At the HSE06+D3 level, a 2D slab of ordered Hf<sub>0.6</sub>Zr<sub>0.4</sub>S<sub>1.6</sub>Te<sub>0.4</sub> (space group Cm) (2-layer slab) shows a calculated band gap of 0.58 eV. According to r²SCAN, the Ba1 O3 Ti1(001) surface (space group C2/c) (film thickness 8.9 Å) has a calculated band gap of 4.22 eV. When Ba1 O3 Ti1 (P4mm) is measured, the band gap is 3.2 eV (undoped). At the WC level, Cu2 In1 Lu2 (space group P4/mbm) shows a density of states within about 0.2 eV of the Fermi level of 0.713 states/eV per atom. At the r2SCAN+rVV10 level, the O8 Pb2 Te1 U1(001) surface (space group P2<sub>1</sub>/c) (film thickness 11.9 Å) shows a calculated smallest direct gap of 1.990 eV. At the MACE-MPA-0 (machine-learned potential) level, Ca6 Pd1 Sb2 (space group P-62m) shows a shear modulus (Hill average) of 22.94 GPa, a Young's modulus (Hill average) of 56.69 GPa, an elastic constant C11 of 63.43 GPa, an elastic constant C12 of 22.91 GPa, an elastic constant C13 of 21.72 GPa and an elastic constant C33 of 62.14 GPa. According to r²SCAN, La3 Lu1 O6 (space group Cm) has a formation energy of -3.68 eV/atom. According to r²SCAN, a (10-10) thin film of ordered Ba<sub>0.5</sub>Sr<sub>0.5</sub> (about 11 Å thick, with cesium in place of the outermost barium) has a density of states within about 0.2 eV of the Fermi level of 1.609 states/eV per atom. According to r²SCAN, Cd<sub>Zn</sub> (5-fold site) in Al1 Ge4 La2 Zn3 (space group P-4m2) (16.7% Cd substitution) (remark: doubtful) has a density of states within about 0.4 eV of the Fermi level of 0.390 states/eV per atom.